We ran r2SCAN on Ba$_2$Pd$_6$AlGe (#12) and found that its DOS(E$_F$) is 0.36 per eV per atom. When MnFeNiSi (#216) is calculated with r2SCAN, the Mn 3d partial density of states at the Fermi level per eV per Mn atom is 0.29, the Fe 3d partial density of states at the Fermi level per eV per Fe atom is 0.53, the Ni 3d partial density of states at the Fermi level per eV per Ni atom is 0.10 and the Si 3p partial density of states at the Fermi level per eV per Si atom is 0.14.